Simulation summary

| Compound | Space group | System | Theory | Largest host-atom relaxation distance [Å] |
|---|---|---|---|---|
| LaAsTe | Pnma | neutral vacant As site, supercell size: 24 atoms | GGA-PBEsol | 0.115 |
| rock-salt TlCl | - | neutral Cu interstitial, supercell size: 32 atoms | GGA-PBEsol | 0.421 |
| ZnCdMgS$_{3}$ | P3m1 | neutral H interstitial, supercell size: 24 atoms | GGA-PBEsol | 0.564 |
| AlGaIn2O6 | P-6m2 | neutral oxygen vacancy defect (Vac_O) (next to 1 Al), 30-atom supercell | GGA-PBEsol | 0.166 |